Compound; Case; Method; Remark; W 4f7/2 core-level binding energy relative to EF (calibrated against one experimental peak) [eV]; W 4f7/2 relative binding energy (substrate line set to zero) [eV]
bare W(110) slab; "surface W atom (bonded to H and 10 W, and to C of the adsorbate; level with the adsorbate-free surface's top heavy atom; one of 2 alike) beside reacted EtI (split into C2H5 (on W) and I (on W)), adsorption density 0.88 nm⁻²"; RPBE ΔSCF on r2SCAN+rVV10 geometries; "its lab check passed, but had no case like this; other products may be lower"; 31.22; -0.17